Computed values

Formula  Space group  Case  measured  Method  Theoretical min. direct gap [eV]
tetragonal GaAl4N5  No. 87  +1.5% strain applied along the [001] axis  -  WC  3.640
3R-WS2  R3m  at 3 GPa  WS2 (3R, R3m) at ambient pressure: smallest direct gap 2.06 eV (77 K, A exciton transition energy, exciton binding not added)  DD-r²SCANH  2.445
HfSnS4  P3m1  -  -  GW (G0W0 from HSE06)  2.949
CsLiGa2S4  I-4  -  -  HSE06  3.183